DFT results

Within r2SCAN+rVV10, Sc_Al–O_N pair at the 180° (10-10) domain wall in wurtzite AlN (the zigzag inversion boundary IDB*, charge +1, defect at (0.333, 0.667, 0) and (-0.333, 0.333, 0) of the non-polar parent's cell, one defect per 185 Å² of wall) is found to have a shortest Sc bond length at the most stable site at the domain wall of 2.00 angstrom, a Bader charge on Sc at the lowest-energy domain-wall site of 1.91 e, a shortest O bond length at the most stable site at the domain wall of 1.88 angstrom, a Bader charge on O at the lowest-energy domain-wall site of -1.72 e, a minimum Sc bond length in the lower-energy domain of 2.01 angstrom and a Bader charge on Sc in the energetically favoured domain of 1.90 e.
Sc_Ga–O_N pair at the 180° (10-10) domain wall in wurtzite GaN (the zigzag inversion boundary IDB*, charge +1, defect at (0.333, 0.667, 0) and (-0.333, 0.333, 0) of the non-polar parent's cell, one defect per 99 Å² of wall) was studied in r2SCAN+rVV10, where its shortest Sc bond length at the most stable site at the domain wall equals 2.02 angstrom, its Bader charge on Sc at the lowest-energy domain-wall site equals 1.92 e, its shortest O bond length at the most stable site at the domain wall equals 1.96 angstrom, its Bader charge on O at the lowest-energy domain-wall site equals -1.38 e, its minimum Sc bond length in the lower-energy domain equals 2.03 angstrom and its Bader charge on Sc in the energetically favoured domain equals 1.92 e.
Sc in place of Al paired with a vacancy of N at the 180° domain wall on (10-10) in wurtzite AlN (the zigzag inversion boundary IDB*, charge +1, defect at (0.333, 0.667, 0) and (0.333, 0.667, -0.5) of the non-polar parent's cell, one defect per 93 Å² of wall) was studied in r2SCAN+rVV10, where its shortest Sc bond length at the most stable site at the domain wall equals 2.01 angstrom, its Bader charge on Sc at the lowest-energy domain-wall site equals 1.87 e, its minimum Sc bond length in the lower-energy domain equals 2.01 angstrom and its Bader charge on Sc in the energetically favoured domain equals 1.80 e.
Within r2SCAN+rVV10, B in place of Al paired with Sc in place of Al at the 180° domain wall on (10-10) in wurtzite AlN (the zigzag inversion boundary IDB*, charge 0, defect at (0.333, 0.667, 0) and (-0.667, -0.333, 0) of the non-polar parent's cell, one defect per 93 Å² of wall) is found to have a minimum Sc bond length in the lower-energy domain of 2.02 angstrom and a Bader charge on Sc in the energetically favoured domain of 1.88 e.
Within r2SCAN+rVV10, Sc in place of Ga paired with a vacancy of N at the 180° domain wall on (10-10) in wurtzite GaN (the zigzag inversion boundary IDB*, charge +1, defect at (0.333, 0.667, 0) and (0.333, 0.667, -0.5) of the non-polar parent's cell, one defect per 99 Å² of wall) is found to have a shortest Sc bond length at the most stable site at the domain wall of 2.03 angstrom, a Bader charge on Sc at the lowest-energy domain-wall site of 1.88 e, a minimum Sc bond length in the lower-energy domain of 2.03 angstrom and a Bader charge on Sc in the energetically favoured domain of 1.83 e.